Computed values

Formula  Space group  Case  Method  Remark  Result
Cu$_2$MnGeS$_4$  I$\bar{4}$  -  HISS  -  electron effective mass 0.30 electron masses
Sr3BrCl5  Amm2  -  PBEsol  -  bulk modulus 28 GPa
Sc$_2$InAl$_2$GaN$_6$  Pm  -  r2SCAN  -  highest zone-centre vibration of the computed cell 714.9 cm⁻¹; energy of mixing from Sc2InGa3N6 and Sc2InAl3N6 in the Pm structure 10.47 meV/atom
Li$_3$Cl$_2$At  Imm2  biaxial ε$_∥$ = -2.4%, (001) plane  rev-vdW-DF2  -  energy relative to the unstrained cell 1.162 meV/atom; mean in-plane stress, positive in tension -0.355 GPa
Cu-Pt-Cd compound CuPt$_3$Cd$_8$  Pm$\bar{3}$m  -  r2SCAN-L  -  density of states within about 0.4 eV of the Fermi level 0.377 states/eV per atom; energy of mixing from PtCd2 and CuCd2 in the Fm-3m structure 7.897 meV/atom
Ru-Cu-Ga compound RuCuGa$_2$  P4/mmm  -  MS1  doubtful  mean Fermi velocity 5.952 10⁵ m/s
cubic double perovskite strontium aluminum tantalate  -  under 4 GPa pressure  r2SCAN  -  volume 11.6 Å³ per atom
HgCd$_3$S$_2$Se$_2$  Pmm2  -  GW (G₀W₀@r2SCAN)  -  calculated band gap 1.07 eV
magnesium cyanamide  R$\bar{3}$m  under 12 GPa pressure  PBEsol  -  electron effective mass 0.95 electron masses
cesium rubidium sodium arsenide Cs$_2$RbNa$_3$As$_2$  R$\bar{3}$m  -  r2SCAN+SOC  -  electron effective mass 0.16 electron masses
ZnGa2STe2Se  P1  +0.8% biaxial strain in the (100) plane  rev-vdW-DF2  -  energy relative to the unstrained cell 0.637 meV/atom; mean in-plane stress, positive in tension 0.530 GPa
Hg2Zn2STe3  Pm  -  Stillinger-Weber (force field)  -  lowest optical phonon at the zone centre (negative if imaginary) 32.04 cm⁻¹
RhPd  P4/mmm  on the lattice of RhNi  r2SCAN  -  resistivity from phonons at 300 K (in the basal plane) 3.621 μΩ cm; resistivity from phonons at 300 K (along c) 3.430 μΩ cm; electron-phonon coupling constant λ 0.286; electrons' mean free path at 300 K 11.93 nm
Al3BN2P2  Pm  -  PET-OMat-S (machine-learned potential)  without LO-TO splitting  highest zone-center phonon 798 cm⁻¹
B$_2$PSb  R3m  -  AM05  -  formation energy 0.11 eV per atom
silver copper silicide AgCuSi  P$\bar{6}$m2  -  PBEsol  -  elastic constant C13 91.22 GPa; elastic constant C33 151.1 GPa; elastic constant C44 0.91 GPa; Poisson's ratio (Hill average) 0.447